Calculated properties

1. tetragonal BeCa2N2 (I4/mmm), O_N, 1/10 substitution: DFT-r2SCAN lattice constant a 3.555 Å, lattice constant c 11.48 Å, mean distance from the doped site to its nearest neighbour 1.498 Å, change in volume per atom -0.114 %
2. trigonal Bi3ScSb2Te9 (P3m1): r2SCAN+D3(BJ) lattice constant a 4.307 Å, lattice constant c 31.18 Å
3. Ag3Cu7 (R-3m): DFT-r2SCAN lattice constant a 2.694 Å, lattice constant c 63.88 Å
4. BaWO4 (C2/c): DFT-HSE06 lattice constant a 5.655 Å, lattice constant c 12.73 Å
5. trigonal Mo4S3SeTe4 (P3m1), Sb_Te (site 1 of 4), 1/12 substitution: r2SCAN+rVV10 lattice constant a 3.349 Å, mean distance from the doped site to its 3 nearest neighbours 2.787 Å, change in volume per atom -0.473 %
6. D022 Pd3Nb (I4/mmm): DFT-r2SCAN lattice constant a 3.901 Å, lattice constant c 8.027 Å [observed: a = 3.895, c = 7.913 Å (D022)]
7. ScBiFe2O6 (Amm2): DFT-HSE06 (remark: not the ground state) lattice constant a 6.686 Å, lattice constant b 5.930 Å, lattice constant c 8.318 Å
8. W2Mo2S7Te (Pm), Fe substituting for Mo (next to 5 S and 1 Te), 1 in 4: r2SCAN+D3(BJ) lattice constant a 5.528 Å, lattice constant b 3.227 Å, lattice constant c 12.71 Å, mean distance from the doped site to its 6 nearest neighbours 2.409 Å, change in volume per atom -0.218 %